{"formula": "PdPtSi", "sg": "F-43m", "xc": "DFT (r2SCAN)", "bulk modulus [GPa]": 202}
{"formula": "GaIn₇Se₇Te", "sg": "P3m1", "xc": "PET-MAD-S 1.6+D3(BJ) (machine-learned potential)", "bulk modulus [GPa]": 29}
{"formula": "CoGe", "sg": "Pm-3m", "xc": "SevenNet-l3i5 (machine-learned potential)", "bulk modulus [GPa]": 190}
{"formula": "AgIrMoW", "sg": "Pmm2", "xc": "SevenNet-0 (machine-learned potential)", "remark": "doubtful: it relaxed to a cell whose proportions differ from the given one's by over 8%", "bulk modulus [GPa]": 287}